Computed values

RPBE on r2SCAN geometries gives the Al knock-on in AlAs (space group F-43m) (10.9 eV transferred to an atom coordinated to 4 As, single event, 144 atoms per cell, 0 K, initial momentum along [-1 1 0.2], 43° off the direction to a bonded atom, Al lying 4.0 Å downrange at a lateral offset of 0.6 Å) (remark: not checked against measurements) a max. PE over trajectory frames (perfect lattice taken as zero) of 8.41 eV.